{"formula": "Sc2FeCo3", "sg": "R-3m", "case": "-0.8% biaxial strain in the (0001) plane", "xc": "LDA", "net magnetic moment μ [μB/atom]": 0.32}
{"formula": "Ti2Pt3", "sg": "Cmcm", "xc": "r2SCAN", "lattice constant a [Å]": 14.20, "cell parameter along the b axis [Å]": 4.751, "c [Å]": 4.634, "mass density [g/cm^3]": 14.47, "mean nearest-neighbour distance [Å]": 2.640, "minimum first-shell distance around Pt [Å]": 2.617}